First-principles data

Calculations on a two-dimensional crystal of PbO (uniaxially strained in-plane by +2.4%, normal to a shortest lattice vector) with r2SCAN yield a hole mass (harmonic mean over directions) of 2.321 m_e, an energy relative to the unstrained cell of 0.674 meV/atom and a uniaxial stress, positive in tension of 0.403 N/m.
Calculations on NaCuH2S2 (Pccm) with PET-OMat-S (machine-learned potential) (remark: without LO-TO splitting) yield a top optical phonon of 2489 cm-1.
With LDA, we obtain for FeIr2Sn3 (Cmmm) a net moment of 0.26 μB/atom.
Calculations on ordered AlP₀.₅Sb₀.₅ (P-4m2, tetragonal) with PBE+D4 yield an elastic Debye temperature of 373.7 K.